First-principles data

titanium [No. 194], free-standing wire, 0.79 nm across and running along [0001],, 13 atoms per repeat / r2SCAN meta-GGA / share of the bulk's bonds lost in the ideal cut (bonds of up to 3.45 Å) 35 % / share of undercoordinated atoms in the ideal cut 92 %
Cu2Al3 [No. 164], free-standing wire, 0.62 nm across and running along [10-10],, 15 atoms per repeat, as Al9Cu6 / r2SCAN meta-GGA / share of the bulk's bonds lost in the ideal cut (bonds of up to 3 Å) 35 % / share of undercoordinated atoms in the ideal cut 93 %
Ru2Al3 [I4/mmm], free-standing 0.92 nm diameter [100] nanowire, 15 atoms per repeat, as Al9Ru6 / r2SCAN meta-GGA / share of the bulk's bonds lost in the ideal cut (bonds of up to 3.18 Å) 28 % / share of undercoordinated atoms in the ideal cut 80 %
ZrSi2 [Cmcm], free-standing 0.59 nm diameter [001] nanowire, 6 atoms per repeat, as Zr2Si4 / r2SCAN meta-GGA / share of the bulk's bonds lost in the ideal cut (bonds of up to 3.27 Å) 38 % / share of undercoordinated atoms in the ideal cut 100 %
titanium disilicide [No. 70], free-standing wire, 0.43 nm across and running along [001],, with a the shortest axis and c the longest, 9 atoms per repeat, as Ti3Si6 / r2SCAN meta-GGA / share of the bulk's bonds lost in the ideal cut (bonds of up to 3.06 Å) 60 % / share of undercoordinated atoms in the ideal cut 100 %
ditantalum silicide [No. 140], free-standing wire, 0.45 nm across and running along [100],, 6 atoms per repeat, as Ta4Si2 / r2SCAN meta-GGA / share of the bulk's bonds lost in the ideal cut (bonds of up to 3.16 Å) 58 % / share of undercoordinated atoms in the ideal cut 100 %
tantalum mononitride [No. 225], free-standing wire, 0.78 nm across and running along [110],, 14 atoms per repeat, as Ta7N7 / r2SCAN meta-GGA / share of the bulk's bonds lost in the ideal cut (bonds of up to 2.64 Å) 26 % / share of undercoordinated atoms in the ideal cut 79 %